SiSe (space group C2/m) | rVV10 | V/N: 26 Å3/atom
In4NPAs2 (space group Pmm2), neutral P antisite on the In site (PIn) (next to 2 N), simulation box of 32 atoms | hybrid DFT (HSE06) | calculated maximum gap around the Fermi energy: 0.635 eV | calculated ε(lowest unoccupied) − ε(highest occupied): 0.635 eV
La2MoO6 (space group I4_1/acd) | DFT (PBEsol) | a-axis length: 5.736 Å | unit-cell edge length c: 31.93 Å
SrPdGa2 (space group R-3m), (10-10) facet, 9.9 Å thick layer | DFT (PBEsol) | work function: 3.3 eV